DFT results

Cs3CmSb2O6 (P-3m1, trigonal) was studied in r²SCAN, where its mean Bader charge (Cs) equals 0.82 e, its mean Bader charge (Cm) equals 2.19 e, its mean Bader charge (Sb) equals 1.70 e and its mean Bader charge (O) equals -1.34 e.
ZrCuAg2 (Pmm2) was studied in r²SCAN, where its quadrupole coupling size (Cu) equals 4.79 MHz and its highest NQR line (Cu) equals 2.41 MHz.
Within r²SCAN, Ti2RuIr (Fm-3m) is found to have a states at Fermi level with spin-orbit coupling of 0.94 per eV per atom and a cohesive energy with spin-orbit coupling of 6.31 eV/atom.
TiCo2Al3 (P4/mmm, tetragonal) was studied in r²SCAN, where its states at the Fermi level per eV per atom of its element (Ti 3d) equals 1.18, its states at the Fermi level per eV per atom of its element (Co 3d) equals 0.43 and its states at the Fermi level per eV per atom of its element (Al 3p) equals 0.15.
Pt2ZrIn (Fm-3m) was studied in r²SCAN, where its wavelength (dip in reflectance) equals 440 nm and its reflectance (dip in reflectance) equals 35 %.
RbMg4Tl5 (P4/mmm, tetragonal) was studied in r²SCAN, where its electrons per atom (filled shells, Rb 4p) equals 6.0, its band centre from the Fermi level (filled shells, Rb 4p) equals -13.07 eV, its electrons per atom (filled shells, Tl 6s) equals 1.7, its band centre from the Fermi level (filled shells, Tl 6s) equals -6.35 eV, its electrons per atom (filled shells, Tl 6p) equals 2.5 and its band centre from the Fermi level (filled shells, Tl 6p) equals -2.46 eV.
Within r2SCAN+rVV10, RbCe2CuTe4 (Cmcm) is found to have a mean Bader charge (Rb) of 0.79 e, a mean Bader charge (Ce) of 1.68 e, a mean Bader charge (Cu) of 0.19 e and a mean Bader charge (Te) of -1.09 e.
Within r²SCAN, C15 LuNi2 is found to have a colour CIELAB (L*) of 83, a colour CIELAB (a*) of -3, a colour CIELAB (b*) of 7 and a colour CIELAB (C*) of 8.